Computed values

Crystal  Symmetry  Case  Functional  log₁₀ D*(O) (value or upper bound, 1200 K, 1% O vacancies, MD with a DFT-corrected MLIP) [cm²/s]  log₁₀ of the MD-simulated 1200 K O ionic conductivity σ (O vacancy fraction 1%, DFT-corrected machine-learning potential, may be an upper limit) [S/cm]  Arrhenius barrier E$_{act}$ for O diffusion at a vacancy fraction of 1% on O sites, by MD with a DFT-corrected force field [eV]
NdAlO3  R-3c  element: O, temperature: 1200, vacancies: 1  PET-OMat corrected by r2SCAN+U, by classical dynamics  -7.23  -1.65  0.73